| Formula | Symmetry | Case | Functional | Softest optical mode frequency at q = 0 (negative if unstable) [cm-1] |
|---|---|---|---|---|
| PbCl2 | - | sheet, +1.5% biaxial strain in its plane | WC | 82.74 |
| Al4Ir3Rh | Im-3m, #229 | - | PBE | 120.3 |